1. the reaction Co(CH2CHCH2)(CO)* → Co(CO)* + CH2CHCH2* on Co/Si-terminated CoSi(100): r²SCAN+rVV10//rev-vdW-DF2 (remark: the same calculation in rev-vdW-DF2 missed its lab check; the saddle has no imaginary mode on a rigid slab; the energy of spin polarization is rev-vdW-DF2's; may be too high, as its change with spin is borrowed; the slab's lower magnetic state isn't used) Ea from the adsorbed reactant 1.19 eV
2. dissociation of adsorbed SiBr3N(CH3)2 into SiBr2N(CH3)2* and Br* on Si-terminated t-WSi2(112) (tetragonal): r²SCAN+rVV10//rev-vdW-DF2 (remark: the same calculation in rev-vdW-DF2 missed its lab check) Ea from the adsorbed reactant 0.64 eV, saddle-point energy with respect to the gaseous reactant -0.49 eV
3. reaction MoCpN* → MoN* + (Cp)* on Mo(111): RPBE//rev-vdW-DF2 (remark: DFT didn't follow the whole path) Ea from the adsorbed reactant 1.11 eV
4. the reaction RuO3* → RuO2* + O* on Al-terminated RuAl(100): optB88-vdW//rev-vdW-DF2 (remark: the same calculation in rev-vdW-DF2 missed its lab check) Ea from the adsorbed reactant 0.31 eV, saddle-point energy with respect to the gaseous reactant -6.48 eV